Compound	Space group	Theory	Remark	Energy of mixing from Na2LaBiTe4 and Na2LaBiS4 in the P2/m structure [meV/atom]
Na2LaBiTeS3	Pm	hybrid DFT (HSE06)	doubtful: it includes the strain energy of another functional's geometry	8.788